DFT results

At the HSE06 hybrid DFT level, a (100)-cut slab of BaGa3Mg (about 14 Å thick, with Al for the outermost Ga) shows a near-Fermi-level density of states (DOS, window half-width ≈ 0.2 eV) of 0.390 states/eV per atom.
According to DFT-LDA, a (1 0 0)-oriented Ga2InSn surface in P4/nmm (4.9 Å film) (remark: doubtful: it includes the strain energy of another functional's geometry) has an E_surf of 0.51 J/m².
At the HSE06 hybrid DFT level, a neutral missing O atom (Va_O) (next to 5 Mg and 1 Zn) in Mg6O8VZn in P4/mmm (32-atom cell) shows a mean radial shift ⟨Δr⟩ of the defect's first neighbours (negative if inward) of -0.023 angstrom and a greatest distance moved by any host atom of 0.434 angstrom.
At the DFT-LDA level, HfNi2As2 in P-3m1 (remark: doubtful: it includes the strain energy of another functional's geometry) shows a formation energy of -0.62 eV atom⁻¹.
At the DFT (PBEsol) level, the (010) surface of Cs2PdSb2 in Cmcm (22.6 Å film) shows an E_surf of 0.15 J/m².
At the r²SCAN+rVV10 level, a (1 0 0)-oriented Na2PS4Tl surface in I-42m (14.1 Å film) shows an E_vac − E_VBM of 5.93 eV.
According to HSE06 hybrid DFT, a (11-20)-oriented CFFrO3Pb surface in P-6m2 (10.8 Å film) has an E_vac − E_VBM of 6.13 eV.
According to PBEsol+SOC, substitutional Re on the Mg site (Re_Mg) (4-fold site) in BMg3N3 in P4/mmm (1 in 24) (remark: doubtful: the moment doesn't fit the electron count, so bands are partly filled on this k-mesh) has a net μ_spin per cell of 1.157 μB, a highest spin magnetic moment among all atomic sites of 0.753 μB and a magnitude of the largest atomic orbital magnetic moment of 0.280 μB.